Computed values

Crystal & Case & Theory & Remark & ¹⁷O NMR quadrupolar coupling parameter C_Q [MHz] \\
\hline
amorphous InGaZnO$_4$ quenched at 270 K/ps & O atom (bonded to 2 In and 1 Ga; 3.74 Å from the defect) at an O vacancy holding one H (charge +1; as H on metal; the missing O was bonded to 1 In and 3 Zn; nearest metals Zn at 1.9 Å, Zn at 2.3 Å, In at 2.6 Å, Zn at 2.9 Å and Ga at 3.2 Å) & LAK on r2SCAN geometries & such values missed their lab check; a learned potential made the glass; includes a lasting rearrangement of the glass & 3.94 \\